Simulation summary

orthorhombic PdAuIn₈ (C222) by WC (remark: doubtful: it includes the strain energy of another functional's geometry) => energy of mixing from AuIn4 and PdIn4 in the Ccce structure -1.357 meV/atom